Calculated properties

amorphous InGaZnO4, O atom (bonded to 1 In and 2 Ga; to 1 In, 2 Ga and 1 Zn without the defect; 2.83 Å from the defect) at an O vacancy (charge +2; the missing O was bonded to 1 In, 1 Ga and 2 Zn; nearest metals Zn at 2.2 Å, Zn at 2.4 Å, In at 2.4 Å, Ga at 3.0 Å and In at 3.6 Å) / LAK on r2SCAN geometries (remark: such values missed their lab check; a learned potential made the glass; includes a lasting rearrangement of the glass) / quadrupole coupling C_Q of ¹⁷O 4.73 MHz
amorphous mixed oxide of indium, gallium and zinc in the atomic proportions 1:1:2, O atom (bonded to 2 In and 1 Zn; to 2 In and 2 Zn without the defect; 1.78 Å from the defect) at interstitial H (charge +1; as a hydroxyl; nearest metals Zn at 2.3 Å, In at 2.5 Å, Zn at 2.6 Å, In at 2.7 Å and Zn at 3.2 Å) / DFT-r2SCAN (remark: such values missed their lab check; a learned potential made the glass) / quadrupole coupling C_Q of ¹⁷O 4.02 MHz / field-gradient asymmetry η 0.86